HSE06 on r²SCAN geometries run on a-In–Ga–Zn–O with cation ratio In:Ga:Zn = 5:1:3, O atom (bonded to 1 In, 1 Ga and 2 Zn; 3.28 Å from the defect) at an O vacancy holding two H (charge 0; as two H on metals; the missing O was bonded to 2 In and 2 Zn; nearest metals In at 2.1 Å, Zn at 2.3 Å, In at 2.4 Å, Zn at 2.6 Å and Zn at 3.7 Å) (remark: such values missed their lab check; a learned potential made the glass) finished: oxygen-17 quadrupolar coupling C_Q = -3.46 MHz
LDA on r²SCAN+rVV10 geometries run on MFM capacitor at V = 0 (film: Pca21 Hf0.5Zr0.5O2 (001), both electrodes: Mo (110)), 8 cation planes thick, ordered alloy, bcc Mo strained to fit the film, abrupt single-domain model, polarization counted from cubic fluorite, with 1/2 F added for each outermost cation at its top interface, at the top electrode (remark: the same calculation in r2SCAN+rVV10 missed its lab check; includes any change in the interface's bonding) finished: electron barrier change ΔΦ_n upon polarization switching (away from the electrode minus toward it) = -0.48 eV
PBEsol on HSE06 geometries run on C (Fd-3m, #227), magnesium-vacancy complex, charge -3, spin 1/2, about Ci symmetry, nucleus: C with 3 C at 1.49 to 1.51 Å and 1 Mg at 2.06 Å, 2.75 Å from the atom with the most spin, mean of 2 alike (remark: not a gapped ground state in this method) finished: ¹³C Fermi contact term a = 47.7 MHz, dipolar ¹³C hyperfine coupling constant T (A∥ = a_iso + 2T) = 15.4 MHz, Voronoi spin population of the atom = 0.137 electrons
r²SCAN+rVV10//rev-vdW-DF2 run on reaction C2H2* → 2 CH* on Al-terminated D023-ZrAl3(110) (remark: not checked against measurements) finished: ΔE of reaction with adsorbates at infinite separation = 0.02 eV
LAK on r²SCAN geometries run on amorphous In-Ga-Zn oxide (In:Ga:Zn = 4:1:1), O atom (bonded to 1 In, 1 Ga and 1 Zn; to 1 In, 1 Ga and 2 Zn without the defect; 3.19 Å from the defect) at an O vacancy (charge +2; the missing O was bonded to 2 In and 1 Ga; nearest metals Ga at 2.2 Å, In at 2.3 Å, In at 2.4 Å, Zn at 3.0 Å and In at 3.0 Å) (remark: such values missed their lab check; a learned potential made the glass; includes a lasting rearrangement of the glass) finished: oxygen-17 quadrupolar coupling C_Q = 4.25 MHz
DFT-HSE06 run on alpha-Al2O3 (R-3c, #167), interstitial copper atom paired with a gallium atom occupying an aluminum lattice site, charge 0, spin 1/2, about C3 symmetry, nucleus: Al with 6 O at 1.85 to 2.00 Å, 2.79 Å from the atom with the most spin, mean of 3 alike (remark: this charge is never the stable one; the isotropic part lacks core polarization) finished: smallest-magnitude principal component of A(²⁷Al) = -1.64 MHz, intermediate-magnitude principal value of the ²⁷Al hyperfine tensor = -2.83 MHz, aluminum-27 A-tensor principal value with the largest magnitude = -3.13 MHz
PBE0-D3(BJ)/SMD//B3LYP-D4 run on acid attack by aqueous H3O⁺ on the silicon nitride model cluster Si(NH2)2(OH)-NHSiH3 with hydrolysis of its Si–N bond, 2 added explicit waters, c(etchant) = 1 mol/L, along the associative path (remark: this method missed its lab check; probably overstates the barrier, as another protonated group would leave first; ωB97M-V's Si-N barriers are far below those from measured etch rates) finished: Δ‡G at 25 °C (greatest increase from the reactants or any preceding local minimum) = 55.5 kJ/mol, log10(k_Eyring/s⁻¹) per bond at 25 °C with 1 mol/L etchant = 3.1
DFT-r2SCAN run on VN (P-6m2), Cl migration by the interstitial mechanism, at rest Cl takes a site of N and pushes that atom out, at the highest saddle for diffusion along [001], Cl next to 2 N and 3 V, host N displaced off the lattice sites finished: Cl LVM energy (lowest of 3 modes, fixed host) = 59 meV, energy quantum of the second-highest of the three localised chlorine vibrations with the host held fixed = 59 meV, highest Cl vibrational frequency ħω in the rigid-lattice approximation = 69 meV
DFT-HSE06 run on zinc blende GaAs, interstitial hydrogen atom paired with a magnesium atom occupying a gallium lattice site, charge -1, spin 1/2, about Cs symmetry, nucleus: Mg with 1 H at 2.08 Å and 4 As at 2.53 to 2.58 Å, part of the defect, 2.08 Å from the atom with the most spin (remark: this charge is never the stable one; not fully relaxed; the isotropic part lacks core polarization) finished: isotropic hyperfine constant a(²⁵Mg) = -3.14 MHz, ²⁵Mg axial hyperfine parameter b (A∥ = a + 2b) = -0.32 MHz
DD-PBE0 + transition-state theory with r²SCAN prefactors run on O vacancy occupied by two H in amorphous InGaZnO4, site-averaged value (remark: a learned potential made the glass; not checked against measurements; a larger cell would probably lower r2SCAN's barrier at some sites) finished: log10(Γ/s⁻¹) of the minimum-barrier 2 H(metal) → H2 transition, q = 0, T = 250 °C = 0.6
DFT-r2SCAN run on Si (Fd-3m, #227), interstitial palladium atom at a 90° Shockley partial dislocation, Burgers vector 1/6⟨112⟩, line along ⟨110⟩, glide plane (111), core structure: glide set, with the single-period reconstruction, one defect per 15.4 Å of line (remark: this method missed its lab check; the clean core has a lower form, which was corrected for) finished: dislocation binding energy for a Fermi level 0.08 eV above the valence band maximum, positive if attractive = 0.85 eV, dislocation binding energy for a Fermi level 0.59 eV above the valence band maximum, positive if attractive = 0.85 eV
DFT-r2SCAN run on RhSi (rhodium silicide) (Pnma, #62), titanium hopping between interstitial positions, lattice parameters b < a < c (remark: not checked against measurements) finished: migration barrier E_m (∥ [010]) = 0.58 eV, barrier to migration parallel to the (100) plane = 0.96 eV, barrier to long-range 3D migration = 1.34 eV, transition-state solution energy of Ti, highest saddle, vs. elemental bulk Ti = 3.05 eV
HSE06 on r²SCAN geometries run on a-In–Ga–Zn–O with cation ratio In:Ga:Zn = 1:3:6, 21 Ga atoms, quenched sample no. 5, free of defects (remark: such values missed their lab check; a learned potential made the glass) finished: absolute gallium-71 quadrupolar coupling C_Q averaged over all gallium atoms = 16.5 MHz, mean gallium-71 quadrupolar coupling magnitude C_Q for the 15 atoms with 4 oxygen nearest neighbours = 15.3 MHz, mean gallium-71 quadrupolar coupling magnitude C_Q for the 6 atoms with 5 oxygen nearest neighbours = 19.2 MHz
optB86b-vdW on r²SCAN geometries run on RuAl intermetallic (Pm-3m, #221), zirconium diffusion by exchange with a vacancy, occupying the Al lattice site, associated with a missing Al atom (remark: not checked against measurements; a structure wasn't relaxed in its final electronic state; an upper bound; activation energies built on it missed their lab check) finished: barrier to long-range 3D migration = 3.07 eV, highest saddle-point energy for solute jumps, relative to the most stable solute–vacancy pair = 3.04 eV
HSE06 ΔSCF on r²SCAN+rVV10 geometries run on clean (100) surface of germanium with p(2×2) ordering of buckled dimers, surface Ge atom (bonded to 3 Ge, and to Ga of the adsorbate; 0.2 Å below the adsorbate-free surface's top heavy atom; one of 2 alike) beside reacted GaEt3 (split into C4H10Ga (on Ge) and C2H5 (on Ge)), surface coverage 0.78 nm⁻² (remark: its lab check passed, but had no case like this; a 3p hole stands in for the 3d one; other products may be lower) finished: E_B(Ge 3d5/2) (adsorbate-free surface E_vac = 0, calibrated to one experimental line) = 33.25 eV, Ge 3d5/2 binding energy shift relative to the substrate peak = -0.57 eV
HSE06 on r²SCAN+rVV10 geometries run on wz-Al0.75Sc0.25N with Si and compensating vacancies on 6.25% and 2.08% of the cation lattice sites, respectively, (0001) film, -1% biaxial strain, Al32Sc12Si3N48 SQS cell, homogeneous polarization switching via the h-BN-like structure finished: computed E_gap (at the transition state) = 3.09 eV